DFT results

Q: What does LAK give for the (010) surface of SnSiO4 [Cmmm] (6.4 Å film) (remark: doubtful: it includes the strain energy of another functional's geometry)?
A: The surface energy γ is 1.2 J/m2.

Q: What does DFT-PBEsol give for the (100) facet of Ba$_{2}$TiMnSb$_{4}$ [I-4m2, no. 119] (11.1 Å thin film) (remark: doubtful)?
A: The net magnetization is 0.5 Bohr magnetons per atom.

Q: What does DFT-PBE give for the (001) facet of CoNi$_{2}$Si$_{6}$ [Immm, no. 71] (22.9 Å thin film)?
A: The electron work function is 4.8 eV.

Q: What does DFT-PBE give for the (110) facet of CuSn$_{4}$ [Ccce, no. 68] (5.7 Å thin film)?
A: The average nearest-neighbor distance is 2.713 Å, the slab thickness d between the centres of the outermost atoms is 4.593 Å and the min. internuclear distance is 2.689 Å.